First-principles data

| crystal | system | functional | remark | result |
|---|---|---|---|---|
| gaseous SbCl2(OtBu) | name: (tert-butoxo)dichloroantimony | G0W0@ωB97X-D3(BJ)//ωB97X-D3(BJ) | - | electron binding energy of occupied level 1, numbered downward from the highest with degenerate levels taken together 10.3 eV |
| unsupported 8-cation-layer Hf₀.₅Zr₀.₅O₂ (111) slab cleaved from the centrosymmetric orthorhombic Pbcn phase | indices in the a, b, c = 4.9, 5.7, 5.2 Å setting, Hf/Zr alternating plane by plane, adsorbate-free | r2SCAN+rVV10 | not checked against measurements; it may have no barrier to the lower form; only metastable | CN_eff (cation layer 1 from the higher-E_vac side) 4.9; CN_eff (cation layer 2 from the higher-E_vac side) 5.8; CN_eff (cation layer 3 from the higher-E_vac side) 5.8; CN_eff (cation layer 4 from the higher-E_vac side) 5.8; CN_eff (cation layer 5 from the higher-E_vac side) 5.8; CN_eff (cation layer 6 from the higher-E_vac side) 5.8 |
| Si | substitutional carbon complexed with iron in an interstitial position, spin state with total moment 3 μB for defect charge +1 and 2 μB for defect charge 0, metastable form of the defect at charge +1 | DFT-r2SCAN | the pair isn't bound at some charges; such energies were too low in their lab check | vertical PL energy, conduction band electron captured by the defect at q = +1 0.50 eV; vertical photoionisation energy for electron release from charge state 0 0.69 eV; vertical emission energy for radiative capture of a hole by the defect in charge state 0 0.08 eV; vertical optical ionization energy, hole to the valence band, initial charge state +1 0.27 eV |
| monoclinic HfO₂ | silver in an interstitial position, charge +2, spin 1/2, about Ci symmetry, nucleus: O with 3 Hf at 2.03 to 2.14 Å, 4.74 Å from the atom with the most spin, mean of 2 alike | PBEsol on HSE06 geometries | - | a_iso(¹⁷O) -2.08 MHz; anisotropic part b of the ¹⁷O hyperfine interaction (A∥ = a_iso + 2b) -1.84 MHz; quadrupolar coupling constant χ of oxygen-17 0.51 MHz; net unpaired spin inside the atomic Voronoi polyhedron 0.012 electrons |